1. amorphous In-Ga-Zn-O (In:Ga:Zn = 2:1:3), 90 O atoms, quenched sample no. 3, free of defects: r2SCAN meta-GGA (remark: such values missed their lab check; a learned potential made the glass) mean absolute ¹⁷O NQCC (C_Q) over all O nuclei 3.13 MHz, ¹⁷O QCC C_Q (mean magnitude over the 32 oxygen atoms coordinated to 3 metal centers) 4.44 MHz, ¹⁷O QCC C_Q (mean magnitude over the 57 oxygen atoms coordinated to 4 metal centers) 2.42 MHz
2. alpha-alumina (R-3c), La substitutional on Al neighboring a La substitutional on Al, charge 0, atom: O with 2 Al at 1.79 to 1.92 Å and 2 La at 2.14 to 2.39 Å, 2.1 Å from the defect: HSE06 ΔSCF on r²SCAN geometries (remark: such values missed their lab check) O 1s core-level binding energy shift from the defect-free crystal -1.14 eV